Computed values

gaseous i-C3F7I, name: heptafluoro-2-iodopropane; binary-encounter-Bethe (BEB) theory on G0W0 levels//ωB97X-D3(BJ) (remark: not checked against measurements); electron-impact total ionization cross section (TICS) at 12 eV 0.370 Å²; electron-impact total ionization cross section (TICS) at 15 eV 1.37 Å²; electron-impact total ionization cross section (TICS) at 20 eV 3.70 Å²; electron-impact total ionization cross section (TICS) at 30 eV 8.70 Å²; electron-impact total ionization cross section (TICS) at 50 eV 14.0 Å²; electron-impact total ionization cross section (TICS) at 70 eV 16.0 Å²
gaseous P(CF3)3, name: tris(trifluoromethyl)phosphine; binary-encounter-Bethe (BEB) theory on G0W0 levels//ωB97X-D3(BJ) (remark: not checked against measurements); electron-impact total ionization cross section (TICS) at 12 eV 0.0152 Å²; electron-impact total ionization cross section (TICS) at 15 eV 0.379 Å²; electron-impact total ionization cross section (TICS) at 20 eV 2.18 Å²; electron-impact total ionization cross section (TICS) at 30 eV 7.31 Å²; electron-impact total ionization cross section (TICS) at 50 eV 13.3 Å²; electron-impact total ionization cross section (TICS) at 70 eV 15.9 Å²
gaseous YCl3(NH3), name: amminetrichloroyttrium; binary-encounter-Bethe (BEB) theory on G0W0 levels//ωB97X-D3(BJ) (remark: not checked against measurements); electron-impact total ionization cross section (TICS) at 12 eV 0.413 Å²; electron-impact total ionization cross section (TICS) at 15 eV 3.38 Å²; electron-impact total ionization cross section (TICS) at 20 eV 7.67 Å²; electron-impact total ionization cross section (TICS) at 30 eV 13.2 Å²; electron-impact total ionization cross section (TICS) at 50 eV 17.4 Å²; electron-impact total ionization cross section (TICS) at 70 eV 18.0 Å²
gaseous WOF4(AsH3), name: (arsine)tetrafluorooxotungsten; binary-encounter-Bethe (BEB) theory on G0W0 levels//ωB97X-D3(BJ) (remark: not checked against measurements); electron-impact total ionization cross section (TICS) at 12 eV 0.0606 Å²; electron-impact total ionization cross section (TICS) at 15 eV 0.611 Å²; electron-impact total ionization cross section (TICS) at 20 eV 3.38 Å²; electron-impact total ionization cross section (TICS) at 30 eV 8.16 Å²; electron-impact total ionization cross section (TICS) at 50 eV 12.7 Å²; electron-impact total ionization cross section (TICS) at 70 eV 14.3 Å²